- Ca2MnIr3 in #166, (0001) slab, half a layer of Mn termination above Ca: r²SCAN scalar surface stress ½ Tr f (positive if tensile) 3.1 N/m
- Ba2NF in #166, (0001) slab, half a layer of F termination above Ba: r²SCAN scalar surface stress ½ Tr f (positive if tensile) -0.3 N/m